First-principles data

When In3GaP4 [P-43m] is calculated with the study of doping limits (r2SCAN, against HSE06's band edges), the E$_{CBM}$ − E$_{pin}$ for n-type doping is -0.61 eV and the E$_F$ − E$_V$ at the p-type doping limit is -0.39 eV. When La3C2 [R-3m] is calculated with r2SCAN+D4, the formation energy from the elements is -0.2 eV atom⁻¹. When the (010) surface of Sn8Ge15ReO48 [P1] is calculated with r²SCAN (remark: perhaps lowered by a distortion), the γ$_{surf}$ is 0.9 J m⁻². We ran r²SCAN on a La$_3$Ir$_2$Cu(100) slab [Pnma] and found that its work function Φ is 2.9 eV.